Calculated properties

ωB97X-D3(BJ) predicts that gaseous Mn(MeCp)(CO)2⁺ (quartet, cation of: dicarbonyl(methylcyclopentadienyl)manganese) has a shortest centre–ligand Mn–C bond distance of 1.974 Å, a longest center-to-ligand Mn–C distance of 2.206 Å, a C–Mn–C interatomic angle of 98 °, a smallest C-Mn-MeCp angle of 130 degrees and a largest C-Mn-MeCp angle of 131 degrees.